Crystal; Case; Theory; Remark; ¹¹⁵In isotropic hyperfine coupling constant [MHz]; ¹¹⁵In HFCC (smallest-magnitude principal component) [MHz]; Principal value of A(¹¹⁵In) with the second-largest magnitude [MHz]; Principal ¹¹⁵In hyperfine coupling constant of greatest magnitude [MHz]
underdense amorphous InGaZnO4 of density 4.75 g/cm³; "In atom (neighbours O at 2.09, 2.10, 2.14, 2.21 and 2.22 Å; nearest metal Ga at 2.99 Å; 3.76 Å from the defect) at an O vacancy with one H 3.1 Å away (charge 0; as H on metal; the missing O was bonded to 1 In, 1 Ga and 1 Zn; the metals nearest to the vacant site are In at 1.7 Å, Zn at 2.2 Å, Zn at 3.2 Å, In at 3.4 Å and Ga at 3.4 Å)"; r2SCAN meta-GGA; "not checked against measurements; a learned potential made the glass; this method's Ga and In couplings were 30 to 70% too small in two measured radicals; the isotropic part lacks core polarization; this form is never the stable one in HSE06"; 125; 122; 123; 131